{"compound": "Al4In2P2As3Sb", "space_group": "Cm", "method": "B3LYP", "remark": "doubtful: it includes the strain energy of another functional's geometry", "mixing energy relative to In₆P₂As₃Sb and Al₆P₂As₃Sb in the Cm structure [meV per atom]": 11.04}